{"formula": "O vacancy with added H near the interface of SiO2 on 4H-SiC(11-20)", "case": "z = 0.6 Å into amorphous SiO2, with z = 0 at interface 1", "xc": "DFT-HSE06", "remark": "one site in one model; the passivant doesn't stay bonded at the defect; this method missed its lab check", "29Si isotropic hyperfine interaction at the main spin-bearing atom, charge state +2 [MHz]": -178.3}